Crystal	System	Method	Remark	Result
an adlayer of AlCl on Al-terminated Al3Ti(110)	1.4 nm² cell	RPBE//rev-vdW-DF2	not checked against measurements	ΔE_ads per adsorbate (mean, 0.7 nm^-2, negative = exothermic) -1.78 eV; ΔE_ads per adsorbate (mean, 2.9 nm^-2, negative = exothermic) -1.67 eV; ΔE_ads per adsorbate (mean, 5.7 nm^-2, negative = exothermic) -1.55 eV; ΔE_ads per adsorbate (mean, 7.1 nm^-2, negative = exothermic) -1.50 eV; ΔE_ads per adsorbate (mean, 10.0 nm^-2, negative = exothermic) -1.29 eV
single aluminum adatom on the silicon (100)-(2×1) surface with one hydrogen atom bonded to every dimer atom	-	transition-state theory on PBEsol with r2SCAN+rVV10's prefactor	the same calculation in r2SCAN+rVV10 missed its lab check on barriers	site-to-site jump frequency per path along the second-easiest direction at 25 °C 3800 s⁻¹; site-to-site jump frequency per path along the second-easiest direction at 100 °C 230000 s⁻¹; site-to-site jump frequency per path along the second-easiest direction at 250 °C 2.4e+07 s⁻¹; site-to-site jump frequency per path along the second-easiest direction at 400 °C 3.2e+08 s⁻¹
amorphous HfO2 with 6.7 OH per nm²	reaction O-H* + Ru(EtCp)(dmpd) → O-Ru(dmpd)* + EtCpH (Ru(EtCp)(dmpd) = (2,4-dimethylpentadienyl)(ethylcyclopentadienyl)ruthenium), 1.19 nm² cell, gas at 10 Pa	transition-state theory on HSE06-D3(BJ)//r2SCAN+rVV10	r2SCAN+rVV10 missed its lab check on sticking probabilities; crowded by its periodic images; one patch of a glass that a learned potential made; with estimated vibrations	log10 of the net rate per site in s⁻¹ at 150 °C, ignoring competing reactions -15.6; log10 of the net rate per site in s⁻¹ at 250 °C, ignoring competing reactions -10.4; log10 of the net rate per site in s⁻¹ at 350 °C, ignoring competing reactions -8.5; log10 of the net rate per site in s⁻¹ at 450 °C, ignoring competing reactions -7.6
anatase-type TiO₂ containing 2 interstitial H and 1 Ti-site Mg for every 8 formula units	lowest in energy of the arrangements tried, cell shape and volume relaxed, space group P1	r2SCAN+rVV10	not checked against measurements	effective co-ordination number of magnesium 6; max. Mg displacement from ideal site 0.03 angstrom; max. O displacement from ideal site 0.57 angstrom; mean H–X distance (X = bonded atom) 0.987 angstrom; min. H bond length 0.986 angstrom; effective co-ordination number of hydrogen 1
TS2 for cleavage of the In–Sb bond of the InSb model cluster InCl₂(H₂O)-SbH₂ by HBr in water	3 further explicit waters, etchant at 1 mol/L, its parts already together, a path on which the metal first binds the new group; at this point: H transfer	ωB97M-V/SMD//B3LYP-D4	-	Wiberg bond index of the In–Sb bond to the leaving group 0.81; intrinsic atomic orbital partial charge on the central indium atom 0.89 e; IAO-derived partial atomic charge on the Sb being displaced 0.48 e
Ga DB backed by three N atoms near the Al₀.₂₅Ga₀.₇₅N(0001)/Al₂O₃ interface	0.9 Å into the Al0.25Ga0.75N from interface 1, the Ga face, (0001), of Al0.25Ga0.75N against Al2O3, total charge 0, reaction: Ga-H + H2O → Ga-OH + H2	r2SCAN+rVV10	one path at one site in one model; the products have a lower arrangement; not checked against measurements	energy of the final configuration relative to an isolated uncharged passivated centre and one H₂O molecule in vacuum 0.13 eV
Co(CO)3(NO) adsorbed on bare W(110)	coverage 0.88 per nm², intact	r2SCAN+rVV10	-	deformation energy of the surface 0.59 eV; adsorbate contribution to the deformation energy 5.51 eV; interaction energy of adsorbate and substrate frozen in their adsorbed geometries -12.24 eV; E_ads,nl (nonlocal dispersion part of the adsorption energy) -0.81 eV
gaseous [GeMe2]2	-	PBE0-D3(BJ)	-	coordination bond length Ge-C, central atom to ligand 1.964 angstrom; q_IAO of the central Ge 0.43 e; Bader charge of the central Ge atom 0.72 e; central atom–central atom distance 2.292 angstrom
a Ga dangling bond (backed by two As and one O) near the interface of Al2O3 on Ga-terminated GaAs(001)	0.5 Å into the GaAs from interface 2, the lower cation-terminated (001) face of GaAs against Al2O3, total charge +1, reaction: Ga-H + H in a bond of the channel → bare Ga + H2	HISS	one path at one site in one model; the bonds that change differ from those named; not checked against measurements	activation energy for the reverse reaction, E_a,r 1.26 eV
gas-phase ion-pair formation e⁻ + MoF5(NHMe) → MoF4(NHMe)⁺ + F⁻ + e⁻	-	ωB97M-V//ωB97X-D3(BJ)	not checked against measurements	0 K thermochemical threshold energy 9.01 eV
Sc + Ir system (two neutral atoms in free space)	lowest state found, head-on (180° c.m. scattering), c.m. energies	scalar-relativistic PBE0	not checked against measurements	r_min(E = 300 eV) 0.845 angstrom; r_min(E = 1000 eV) 0.628 angstrom; r_min(E = 3000 eV) 0.4471 angstrom
bare CoSi2(111), ending in a Si-Co-Si trilayer	C atom (bonded to 3 H and C; C-C 1.52 Å) of intact adsorbed acetylacetone (enol), coverage 0.91 per nm²	r2SCAN ΔSCF on r2SCAN+rVV10 geometries	its lab check passed, but had no case like this	C 1s core-level binding energy relative to E_F (calibrated against one experimental peak) 284.24 eV
polar o-ZrO₂ with 6.25% of the cations replaced by Mn and 3.12% of the O sites left vacant as compensation	at zero stress, one Zr₃₀Mn₂O₆₂ SQS realization, spatially uniform switching, roles of polar and spacer layers exchanged	HSE06 on r2SCAN+rVV10 geometries	not checked against measurements	switching barrier E_b 45.8 meV per formula unit
reaction AlCpI* → Al(Cp)* + I* on Al/Co-terminated CoAl(110)	-	harmonic transition-state theory on rev-vdW-DF2	this method missed its lab check on barriers; close to its periodic image, so may depend on the cell's size; an earlier saddle may be higher	log10 of the forward rate constant in s⁻¹ at 200 °C 8.7; log10 of the forward rate constant in s⁻¹ at 300 °C 9.3; log10 of the forward rate constant in s⁻¹ at 400 °C 9.7; log10 of the reverse rate coefficient in s⁻¹ per surface site at 300 °C, for unit coverages of the reacting species 5.3
GaN	Ni on the Ga site, charge 0, spin 3/2, about C3v symmetry, nucleus: Ni with 4 N at 1.94 to 1.95 Å, part of the defect and with the most spin	HSE	transition-metal guests' couplings missed their lab check; much of the isotropic part may be the PAW potential's error; the orbital term is left out, and may be large	smallest-magnitude principal value of the ⁶¹Ni hyperfine tensor 61.0 MHz; intermediate-magnitude principal value of the ⁶¹Ni hyperfine tensor 61.0 MHz; ⁶¹Ni principal hyperfine coupling constant (largest in magnitude) 63.4 MHz; core-electron contribution to the isotropic hyperfine constant A_iso of nickel-61 60.1 MHz
gas-phase dissociation ZrCp2Me2⁻ → ZrCp2Me + CH3⁻	-	ωB97M-V//ωB97X-D3(BJ)	not checked against measurements	ΔE of dissociation at 0 K 2.77 eV